First-principles data

At the PBEsol level, Lu3Ru2Ge3 (Cmcm) (r2SCAN-relaxed structure, a < b < c) shows a specific Sharvin conductance, (001) plane of 0.181 ×10¹⁵ S/m², a specific Sharvin conductance, (100) plane of 0.313 ×10¹⁵ S/m², a specific Sharvin conductance, (010) plane of 0.206 ×10¹⁵ S/m², a specific Sharvin conductance, (110) plane of 0.296 ×10¹⁵ S/m², a specific Sharvin conductance, (101) plane of 0.303 ×10¹⁵ S/m² and a specific Sharvin conductance, (011) plane of 0.198 ×10¹⁵ S/m².
At the PBEsol level, IrSn2 (Fm-3m) (r²SCAN geometry) shows a specific Sharvin conductance, (001) plane of 0.646 ×10¹⁵ S/m², a specific Sharvin conductance, (110) plane of 0.642 ×10¹⁵ S/m² and a specific Sharvin conductance, (111) plane of 0.659 ×10¹⁵ S/m².
At the RPBE level, fcc Ca (Fm-3m) (remark: not checked against measurements) shows a specific Sharvin conductance, (001) plane of 0.634 ×10¹⁵ S/m², a specific Sharvin conductance, (110) plane of 0.587 ×10¹⁵ S/m², a specific Sharvin conductance, (111) plane of 0.581 ×10¹⁵ S/m² and a mean ballistic G/A, averaged over all planes of 0.599 ×10¹⁵ S/m².
According to LAK, NiCuSb2 (P-3m1) (remark: not checked against measurements) has a specific Sharvin conductance, (0001) plane of 0.536 ×10¹⁵ S/m², a specific Sharvin conductance, (10-10) plane of 0.664 ×10¹⁵ S/m², a specific Sharvin conductance, (11-20) plane of 0.673 ×10¹⁵ S/m², a specific Sharvin conductance, (10-11) plane of 0.609 ×10¹⁵ S/m² and a mean ballistic G/A, averaged over all planes of 0.619 ×10¹⁵ S/m².